formula & symmetry & system & functional & remark & result \\
\hline
HfTa4VC4 & P2/m & N(C) center (next to 2 Hf, 3 Ta and 1 V), 1 out of 16 & HSE06 hybrid DFT & - & D(E) averaged from about 0.4 eV below to about 0.4 eV above E_F 0.268 states/eV per atom \\
Sr8Te3Se3 & C2/m & - & SOGGA11 & - & D(E) averaged from about 0.4 eV below to about 0.4 eV above E_F 0.304 states/eV per atom \\
ZrWN2 & P-6m2 & - & HSE06 hybrid DFT & - & D(E) averaged from about 0.4 eV below to about 0.4 eV above E_F 0.295 states/eV per atom \\
La5CuBi3 & P6_3/mcm & Ag(Cu) center, 1 out of 4 & r2SCAN+rVV10 & - & D(E) averaged from about 0.4 eV below to about 0.4 eV above E_F 0.978 states/eV per atom \\
Hf5Si3 & P-31m & Mo substituting for Hf (8-fold site), 1 in 30 & rMS-RPBEl & - & D(E) averaged from about 0.4 eV below to about 0.4 eV above E_F 0.469 states/eV per atom \\
La4Cu3S4O4 & Fmm2 & neutral La interstitial, 30-atom cell & OFR2 & - & D(E) averaged from about 0.4 eV below to about 0.4 eV above E_F 0.125 states/eV per atom \\
TaWMo5 & I4mm & Va(Mo)^× center (site 4 of 5), periodic cell with 35 atoms & DFT (PBEsol) & - & D(E) averaged from about 0.4 eV below to about 0.4 eV above E_F 0.596 states/eV per atom \\
copper germanium telluride (Cu2GeTe3) & Cm & Be(Ge) center, 1 out of 5 & r2SCAN meta-GGA & - & D(E) averaged from about 0.4 eV below to about 0.4 eV above E_F 0.283 states/eV per atom \\
Ba6GaSb2 & P-62m & - & r2SCAN meta-GGA & - & D(E) averaged from about 0.4 eV below to about 0.4 eV above E_F 0.945 states/eV per atom \\
Sc4Pt2NiZn & R-3m & - & HISS & - & D(E) averaged from about 0.4 eV below to about 0.4 eV above E_F 0.456 states/eV per atom \\
Ta3NbIr5 & Imm2 & - & TM & doubtful: the cells may differ in a second way, such as a distortion that only some of them made, so their differences needn't come from the stated change & D(E) averaged from about 0.4 eV below to about 0.4 eV above E_F 0.565 states/eV per atom \\
MoAl5 & C2/c & Sr(Mo) center, 1 out of 6 & DFT (PBEsol) & - & D(E) averaged from about 0.4 eV below to about 0.4 eV above E_F 0.313 states/eV per atom \\
Y5Sc3 & P4mm & Sc(i)^× center, periodic cell with 32 atoms & DFT (PBEsol) & - & D(E) averaged from about 0.4 eV below to about 0.4 eV above E_F 1.568 states/eV per atom \\
AuCu2 & I4/mmm & Ag(Au) center, 11.1% Ag doping & HSE06 hybrid DFT & doubtful & D(E) averaged from about 0.4 eV below to about 0.4 eV above E_F 0.203 states/eV per atom \\
ScRhAu2 & P4/mmm & Au(Sc)^× center, periodic cell with 32 atoms & r2SCAN+SOC & - & D(E) averaged from about 0.4 eV below to about 0.4 eV above E_F 0.281 states/eV per atom \\
V3B2 & P4/mbm & Ir substituting for V (12-fold site), 1 in 18 & DFT-LDA & - & D(E) averaged from about 0.4 eV below to about 0.4 eV above E_F 0.442 states/eV per atom \\
CaLaAl2Si2 & P-3m1 & - & r2SCAN meta-GGA & - & D(E) averaged from about 0.4 eV below to about 0.4 eV above E_F 0.401 states/eV per atom \\
Mg2Rh5B2Ge & P4/mbm & Zn(Mg) center, 12.5% Zn doping & HSE06 hybrid DFT & - & D(E) averaged from about 0.4 eV below to about 0.4 eV above E_F 0.146 states/eV per atom \\
Sr2IrPt3Ga4 & P-4m2 & Va(Ga)^× center (site 3 of 3), periodic cell with 30 atoms & HSE06 hybrid DFT & - & D(E) averaged from about 0.4 eV below to about 0.4 eV above E_F 0.308 states/eV per atom \\
VCo3Si5 & I-4m2 & - & DFT (PBEsol) & - & D(E) averaged from about 0.4 eV below to about 0.4 eV above E_F 0.372 states/eV per atom \\
AuSbTe2 & Cmmm & - & HSEsol & - & D(E) averaged from about 0.4 eV below to about 0.4 eV above E_F 0.400 states/eV per atom \\
1T-tantalum disulfide & - & - & r2SCAN meta-GGA & - & D(E) averaged from about 0.4 eV below to about 0.4 eV above E_F 0.477 states/eV per atom \\
AsP3 & R3m & Va(P)^× center (site 3 of 3), periodic cell with 64 atoms & BEEF-vdW & - & D(E) averaged from about 0.4 eV below to about 0.4 eV above E_F 0.148 states/eV per atom \\
ZrVSe4 & P2/m & - & r2SCAN-L & - & D(E) averaged from about 0.4 eV below to about 0.4 eV above E_F 0.502 states/eV per atom; degree of spin polarisation around E_F 73.43 %; largest local magnetic moment (spin contribution) 1.347 μ_B \\